{"compound": "orthorhombic K2NaGaP2 (potassium sodium gallium phosphide)", "space_group": "Ibam, orthorhombic", "method": "hybrid DFT (HSE06)", "ΔEf [eV per atom]": -0.53}